| compound | space group | experiment | method | birefringence | refractive index |
|---|---|---|---|---|---|
| MgBe$_{2}$As$_{2}$ | P-3m1 | - | HSE06, of the electrons alone, at long wavelengths | 0.039 | 3.080 |
| zincblende magnesium monosulfide | - | MgS (B1, Fm-3m): refractive index 2.271 (at 589 nm) | r²SCAN, of the electrons alone, at long wavelengths | 0.000 | 1.940 |
| Nb$_{2}$B$_{2}$O$_{7}$(C$_{2}$O$_{4}$) | Cm | - | r²SCAN, of the electrons alone, at long wavelengths | 0.236 | 1.641 |
| CuSCN (cuprous thiocyanate) | P6$_{3}$mc | - | r²SCAN, of the electrons alone | 0.580 | 2.161 |
| MgTiRhGa | F-43m | - | r²SCAN, of the electrons alone, at long wavelengths | 0.000 | 4.620 |
| BiCl$_{2}$F | Pnma | - | r²SCAN, of the electrons alone, at long wavelengths | 0.303 | 2.155 |
| γ-disodium tetrafluoroberyllate | - | - | r²SCAN, of the electrons alone, at long wavelengths | 0.005 | 1.323 |
| Ba$_{2}$P$_{2}$Se$_{6}$ (barium hexaselenodiphosphate(IV)) | P2$_{1}$/c | - | r²SCAN, of the electrons alone, at long wavelengths | 0.109 | 2.384 |